Calculated properties

PBEsol gives tetragonal strontium bismuth chloride Sr2BiCl2 in No. 139 an enthalpy of formation of -1.72 eV/atom.

LDA predicts that tetragonal Li3PS4 in No. 121 (remark: doubtful: it includes the strain energy of another functional's geometry) has an enthalpy of formation of -1.02 eV/atom.

PBEsol predicts that triclinic zinc cadmium mercury oxide Zn2Cd3HgO6 in No. 1 has an enthalpy of formation of -1.02 eV/atom.

HSE06 gives tetragonal Sr5MgN2Sb2 in No. 139 an enthalpy of formation of -0.94 eV/atom.

SCAN predicts that cubic iron palladium nitride Fe3PdN in No. 221 has an enthalpy of formation of -0.23 eV/atom.

rev-vdW-DF2 predicts that SrGa2Se2Te2 in Cccm has an enthalpy of formation of -0.92 eV/atom.

PET-OMat-S (machine-learned potential) predicts that SnGe7 in I-42m has an enthalpy of formation of 0.23 eV/atom.

r2SCAN+D4 predicts that rhombohedral ordered In0.75Ga0.25As0.25Sb0.75 in No. 160 has an enthalpy of formation of -0.23 eV/atom.

r2SCAN gives monoclinic MoGeSi in No. 12 an enthalpy of formation of -0.26 eV/atom.

HSE06 gives tetragonal ordered CuGa0.5In1.5 in No. 115 an enthalpy of formation of -0.04 eV/atom.

LAK gives tetragonal Ba-Cu-Sn compound BaCuSn3 in No. 107 (remark: doubtful: it includes the strain energy of another functional's geometry) an enthalpy of formation of -0.28 eV/atom.

r2SCAN gives Mg2Zn2S3Te in Amm2 an enthalpy of formation of -1.13 eV/atom.

RPA@PBEsol predicts that B2 CoGa in No. 221 (remark: doubtful: it includes the strain energy of another functional's geometry) has an enthalpy of formation of -0.24 eV/atom. Experiment gives it a formation enthalpy of -71 kJ/mol, or -0.37 eV/atom (B2).

LDA gives orthorhombic indium zirconium fluoride InZrF5 in No. 44 (remark: doubtful: it includes the strain energy of another functional's geometry) an enthalpy of formation of -3.26 eV/atom.

r2SCAN+rVV10 gives hexagonal Ta-Ni-Cu compound TaNiCu in No. 187 an enthalpy of formation of -0.10 eV/atom.

HSE06 predicts that orthorhombic Li2MgCl2Br2 in No. 65 has an enthalpy of formation of -1.83 eV/atom.

HSE06 predicts that tetragonal KNaLiVTe4 in No. 82 has an enthalpy of formation of -0.73 eV/atom.

r2SCAN gives hexagonal Ti-Rh-Al compound TiRhAl2 in No. 187 an enthalpy of formation of -0.56 eV/atom.

PBEsol predicts that PbGaAlSe4 in P4/nbm has an enthalpy of formation of -0.67 eV/atom.

PBEsol gives Mo2W3N5 in P-6m2 an enthalpy of formation of -0.38 eV/atom.

r2SCAN gives CsRbH4P2 in Pm an enthalpy of formation of -0.36 eV/atom.

HSE06 gives orthorhombic titanium indium nitride Ti3InN in No. 47 (remark: doubtful: it includes the strain energy of another functional's geometry) an enthalpy of formation of -0.95 eV/atom.

PBEsol predicts that trigonal Pd-Au-Ag-Sn compound Pd2AuAgSn in No. 156 has an enthalpy of formation of -0.19 eV/atom.

HSE06 predicts that orthorhombic Sr-Ca-Ga compound SrCa2Ga4 in No. 71 has an enthalpy of formation of -0.48 eV/atom.